RPBE//r²SCAN+rVV10 predicts that the etch step (*Si)SiBr3 + Br(g) → *Si• + SiBr4(g) (Br• breaking the last Si-Si back bond; once the site has reacted with 2 HBr) on Si(100)-(2×1), with one H on each dimer atom (1.18 nm² cell) (remark: r2SCAN+rVV10 missed its lab check on barriers; a barrierless path may exist; semilocal DFT tends to lower or remove radicals' barriers; the path was followed in a higher electronic state; without the halogen atom's spin-orbit coupling) has a saddle-point energy relative to the separated reactants of 0.48 eV.
rev-vdW-DF2 on r²SCAN+rVV10 geometries predicts that the reaction Si-O + NH3 → Si-NH2 + H-O of one molecule with one Si-O bond in low-density SiO<sub>2</sub> glass (for one representative 1.63 Å Si–O bond, attacked Si coordinated by 4 O, leaving O by 2 Si, Si–O–Si angle 136°) (remark: barely checked against measurements; the glass is a bond-switching model; probably about 0.2 eV too low, to judge by coupled cluster on molecules) has a barrier height ΔE‡ relative to the infinitely separated molecule and glass of 1.59 eV and a ΔE‡ relative to the molecule's lowest minimum beside the bond of 1.54 eV.
HSE06-D3(BJ)//r²SCAN+rVV10 predicts that the etch step *NH + HBr(g) → Br (held as an anion, near the surface but with no covalent bond to it) + *NH-H (HBr splitting its H-Br bond) on NH<sub>2</sub>- and H-covered (10-10) face of GaN (one NH<sub>2</sub> on each topmost gallium, one H on each topmost nitrogen) (0.99 nm² slab model) (remark: not checked against measurements; a barrierless path may exist; a higher saddle may lie on the way; a lower path may exist; the saddle covers only a later part of the step; the saddle may be that of another motion) has a saddle-point energy relative to the separated-reactant asymptote of 0.54 eV and an overall energy barrier (largest rise from any state to a later one) of 2.25 eV.
r²SCAN on r²SCAN+rVV10 geometries predicts that the reaction Si-H + HCl → Si-Cl + H2 of one molecule with one Si-H bond in hydrogenated amorphous silicon, with 10% H (modelled as H12Si108) (at one 1.49 Å bond picked as typical, with the attacked Si bonded to 2 H and 2 Si, and the leaving H to 1 Si) (remark: barely checked against measurements; a learned potential made the glass; some cells of the glass have a lower form; probably about 0.2 eV too low, to judge by coupled cluster on molecules) has a barrier height ΔE‡ relative to the infinitely separated molecule and glass of 1.88 eV.
rev-vdW-DF2 on r²SCAN+rVV10 geometries gives the reaction Ge-Ge + HF → Ge-F + H-Ge of one molecule with one Ge-Ge bond in non-crystalline GeSe (single site chosen for a low-energy TS: bond length 2.59 Å, Ge under attack bound to 2 Se and 1 Ge, departing Ge bound to 3 Se and 1 Ge with angles of 107°, 116° and 122° to that bond) (remark: barely checked against measurements; a learned potential made the glass; probably about 0.2 eV too low, to judge by coupled cluster on molecules) a barrier height ΔE‡ relative to the infinitely separated molecule and glass of 0.41 eV and a ΔE‡ relative to the molecule's lowest minimum beside the bond of 0.50 eV.
PBE0-D3(BJ) on r²SCAN+rVV10 geometries gives the reaction Na-O + H2 → Na-H + H-O of one molecule with one Na-O bond in amorphous Na2Si2O5 (mean over 2 typical bonds) (remark: barely checked against measurements; a learned potential made the glass; probably about 0.2 eV too low, to judge by coupled cluster on molecules; the search is unsure in glasses with a metal; many such bonds gave no path; at some sites the attacked bond doesn't fully break; at some sites it includes a lasting rearrangement of the glass) a barrier height ΔE‡ relative to the infinitely separated molecule and glass of 1.65 eV.
PBE0-D3(BJ) on r²SCAN+rVV10 geometries gives the reaction Ta-N + NH3 → Ta-NH2 + H-N of one molecule with one Ta-N bond in amorphous Ta3N5 (at one 2.06 Å bond picked as typical, with the attacked Ta bonded to 5 N, and the leaving N to 4 Ta at angles of 100°, 112° and 134° to the bond) (remark: barely checked against measurements; a learned potential made the glass; other bonds change too; probably about 0.2 eV too low, to judge by coupled cluster on molecules; the search is unsure in glasses with a metal; the attacked bond doesn't fully break) a barrier height ΔE‡ relative to the infinitely separated molecule and glass of 2.10 eV.